CoFe3V in P21/m, monoclinic
functional: r²SCAN + spin-orbit coupling
magnetic anisotropy constant: 0.023 MJ/m³
magnetic anisotropy energy: 0.0017 meV per magnetic atom

Co5Mn in P4/mmm, tetragonal
functional: r²SCAN + spin-orbit coupling
magnetic anisotropy constant: -1.04 MJ/m³
magnetic anisotropy energy: -0.074 meV per magnetic atom

MnAgTe3 in R-3, rhombohedral
functional: r²SCAN + spin-orbit coupling
magnetic anisotropy constant: -0.13 MJ/m³
magnetic anisotropy energy: -0.11 meV per magnetic atom

Al2VTi2 in Amm2, orthorhombic
functional: r²SCAN + spin-orbit coupling
magnetic anisotropy constant: 0.016 MJ/m³
magnetic anisotropy energy: 0.0079 meV per magnetic atom